DFT results

When the reactant complex of the gas-phase protolysis Mo(OH)2Cl2 + H2O → Mo(OH)3Cl + HCl (triplet) is calculated with ωB97M-V//ωB97X-D3(BJ) (remark: not checked against measurements), the enthalpy minus the summed enthalpies of the isolated reactants, all at 298 K is -92.9 kJ mol⁻¹.
When the post-reaction complex of the ligand exchange ReF₆ + Zn(C₂H₅)₂ → Re(C₂H₅)F₅ + Zn(C₂H₅)F in the gas phase (doublet) is calculated with r2SCAN-D4//ωB97X-D3(BJ) (remark: not checked against measurements; strong spin-orbit coupling is left out), the enthalpy minus the summed enthalpies of the isolated reactants, all at 298 K is -129.2 kJ mol⁻¹.
We ran PBE0-D3(BJ)//ωB97X-D3(BJ) on the product complex of the gas-phase reaction Al(CH3CH(CH3)O)(CH3)2 + Si(OH)3(Si(OH)3) → Al(CH3CH(CH3)O)(Si(OH)3)(CH3) + Si(OH)3(CH3) (singlet; second reactant: a molecular model of an oxygen vacancy, which is an Si-Si bond; surface modeled: silica) (remark: not checked against measurements) and found that its enthalpy minus the summed enthalpies of the isolated reactants, all at 298 K is -146.6 kJ mol⁻¹.